First-principles data

1. isolated W adatom on Cu(110) under 1.5% biaxial compressive strain: transition-state theory on r2SCAN+rVV10 (remark: not checked against measurements; the adatom is metastable, as it's lower once it enters or rearranges the surface; the adatom is partly embedded, or the surface buckles under it) rate per path of hopping in the second easiest direction (25 °C) 4.9e-20 s⁻¹, rate per path of hopping in the second easiest direction (100 °C) 1.4e-13 s⁻¹, rate per path of hopping in the second easiest direction (250 °C) 3.1e-06 s⁻¹, rate per path of hopping in the second easiest direction (400 °C) 0.037 s⁻¹
2. single Na adatom on Ge(100)-(2×1):H (1 H per Ge dimer atom): transition-state theory on HSE06//r2SCAN+rVV10 with r2SCAN+rVV10's prefactor (remark: the same calculation in r2SCAN+rVV10 missed its lab check on barriers; it lies within the top layers, so is no ordinary adatom; may depend on the cell and k-mesh) rate per path of hopping in the second easiest direction (25 °C) 2.2e+07 s⁻¹, rate per path of hopping in the second easiest direction (100 °C) 1.9e+08 s⁻¹, rate per path of hopping in the second easiest direction (250 °C) 2.3e+09 s⁻¹, rate per path of hopping in the second easiest direction (400 °C) 8.9e+09 s⁻¹
3. single Si atom adsorbed on Al(110): transition-state theory on r2SCAN+rVV10 (remark: this method missed its lab check on barriers) rate per path of hopping in the second easiest direction (25 °C) 2.6e-05 s⁻¹, rate per path of hopping in the second easiest direction (100 °C) 0.072 s⁻¹, rate per path of hopping in the second easiest direction (250 °C) 590 s⁻¹, rate per path of hopping in the second easiest direction (400 °C) 87000 s⁻¹
4. a single Bi adatom on Si(100)-(2×1), with one Cl on each dimer atom: transition-state theory on rev-vdW-DF2 with r2SCAN+rVV10's prefactor (remark: the same calculation in r2SCAN+rVV10 missed its lab check on barriers; the adatom is metastable, as it's lower once it enters or rearranges the surface; the prefactor is assumed, and may be tenfold off; only a scale, as the barrier is under 3 kT) rate per path of hopping in the second easiest direction (25 °C) 5.1e+10 s⁻¹, rate per path of hopping in the second easiest direction (100 °C) 7.6e+10 s⁻¹, rate per path of hopping in the second easiest direction (250 °C) 1.2e+11 s⁻¹, rate per path of hopping in the second easiest direction (400 °C) 1.5e+11 s⁻¹
5. F adatom on bare RuO2(110): transition-state theory on rev-vdW-DF2 (remark: the same calculation in r2SCAN+rVV10 missed its lab check on barriers) rate per path of hopping in the second easiest direction (25 °C) 1.1e-33 s⁻¹, rate per path of hopping in the second easiest direction (100 °C) 1.5e-24 s⁻¹, rate per path of hopping in the second easiest direction (250 °C) 3.8e-14 s⁻¹, rate per path of hopping in the second easiest direction (400 °C) 2.3e-08 s⁻¹
6. a single W adatom on Ir(110): transition-state theory on r2SCAN+rVV10 with PBEsol's prefactor (remark: this method missed its lab check on barriers; the program warned about an electronic state; the slab's magnetism may be an artefact) rate per path of hopping in the second easiest direction (25 °C) 5.9e-23 s⁻¹, rate per path of hopping in the second easiest direction (100 °C) 4.8e-16 s⁻¹, rate per path of hopping in the second easiest direction (250 °C) 3.6e-08 s⁻¹, rate per path of hopping in the second easiest direction (400 °C) 0.00085 s⁻¹
7. As adatom on bare GaAs(110): transition-state theory on rev-vdW-DF2 with r2SCAN+rVV10's prefactor (remark: the same calculation in r2SCAN+rVV10 missed its lab check on barriers; a lower route may have been missed) rate per path of hopping in the second easiest direction (25 °C) 1.4e-06 s⁻¹, rate per path of hopping in the second easiest direction (100 °C) 0.0074 s⁻¹, rate per path of hopping in the second easiest direction (250 °C) 130 s⁻¹, rate per path of hopping in the second easiest direction (400 °C) 29000 s⁻¹
8. a single H adatom on bare RuAl(110): transition-state theory on r2SCAN+rVV10 with rev-vdW-DF2's prefactor (remark: this method missed its lab check on barriers; the program warned about an electronic state; the slab's magnetism may be an artefact) rate per path of hopping in the second easiest direction (25 °C) 100 s⁻¹, rate per path of hopping in the second easiest direction (100 °C) 17000 s⁻¹, rate per path of hopping in the second easiest direction (250 °C) 6.2e+06 s⁻¹, rate per path of hopping in the second easiest direction (400 °C) 1.7e+08 s⁻¹
9. Na adatom on bare GaN(10-10): transition-state theory on rev-vdW-DF2 (remark: the same calculation in r2SCAN+rVV10 missed its lab check on barriers; the prefactor is assumed, and may be tenfold off) rate per path of hopping in the second easiest direction (25 °C) 0.060 s⁻¹, rate per path of hopping in the second easiest direction (100 °C) 49 s⁻¹, rate per path of hopping in the second easiest direction (250 °C) 110000 s⁻¹, rate per path of hopping in the second easiest direction (400 °C) 8.7e+06 s⁻¹
10. a single F adatom on W(100): transition-state theory on PBEsol (remark: the same calculation in r2SCAN+rVV10 missed its lab check on barriers; the prefactor is assumed, and may be tenfold off) rate per path of hopping in the second easiest direction (25 °C) 2e+08 s⁻¹, rate per path of hopping in the second easiest direction (100 °C) 2e+09 s⁻¹, rate per path of hopping in the second easiest direction (250 °C) 3e+10 s⁻¹, rate per path of hopping in the second easiest direction (400 °C) 1.4e+11 s⁻¹
11. a single Sb adatom on Ru(10-10): transition-state theory on PBEsol (remark: the same calculation in r2SCAN+rVV10 missed its lab check on barriers) rate per path of hopping in the second easiest direction (25 °C) 6.1e-09 s⁻¹, rate per path of hopping in the second easiest direction (100 °C) 8.1e-05 s⁻¹, rate per path of hopping in the second easiest direction (250 °C) 4.1 s⁻¹, rate per path of hopping in the second easiest direction (400 °C) 1600 s⁻¹
12. Cr adatom on bare NiAl(110): transition-state theory on r2SCAN+rVV10 (remark: this method missed its lab check on barriers) rate per path of hopping in the second easiest direction (25 °C) 270000 s⁻¹, rate per path of hopping in the second easiest direction (100 °C) 6.5e+06 s⁻¹, rate per path of hopping in the second easiest direction (250 °C) 2.5e+08 s⁻¹, rate per path of hopping in the second easiest direction (400 °C) 1.8e+09 s⁻¹